| formula | symmetry | system | method | remark | result |
|---|---|---|---|---|---|
| gaseous VO2F⁻ | - | doublet, anion of: fluorodioxovanadium | ωB97X-D3(BJ) | - | Hirshfeld charge of the vanadium atom 0.38 e; per-atom O Hirshfeld charge -0.51 e; Hirshfeld charge of the fluorine atom -0.35 e; Hirshfeld spin density on V 1.03; Hirshfeld ρs per O atom -0.02; Hirshfeld spin density on F 0.01 |
| orthorhombic NiSi | Pnma, no. 62 | Mg_Ni | GGA-PBEsol | not checked against measurements | hydrostatic strain-induced shift in formation energy at ΔV/V = -1.5% 168 meV; hydrostatic strain-induced shift in formation energy at ΔV/V = +1.5% -167 meV; formation energy shift under -2% in-plane biaxial strain on (001) 227 meV; formation energy shift under +2% in-plane biaxial strain on (001) -272 meV; ΔEf at -1% strain under uniaxial stress along [100] 33 meV; ΔEf at +1% strain under uniaxial stress along [100] -37 meV |
| the Al vacancy on Al-terminated D022 Al3V(101) | - | ideal cut, lowest-energy termination | r2SCAN + transition-state theory with r2SCAN vibrations | this method missed its lab check on pure metals' adatoms; a lower form of the defect may exist; uses lower magnetic states in which it wasn't relaxed; this ideal face wouldn't be stable in equilibrium | log10 D of the defect itself, not weighted by its concentration, in cm²/s at 300 °C along [010] -8.0; log10 of the surface diffusion coefficient for mass transport times layer thickness, δD_s in cm³/s, at 100 °C along [010] for the stoichiometric crystal -23.3; log10 of the surface diffusion coefficient for mass transport times layer thickness, δD_s in cm³/s, at 300 °C along [010] for the stoichiometric crystal -18.9; log10 of the surface diffusion coefficient for mass transport times layer thickness, δD_s in cm³/s, at 400 °C along [010] for the stoichiometric crystal -17.7 |
| RhCl(CO)₂* + Si* → Rh(CO)₂* + SiCl* step on the (111) surface of Rh | - | - | rev-vdW-DF2 | this method puts whole depositions too far uphill | ΔrE for separately adsorbed species -0.30 eV |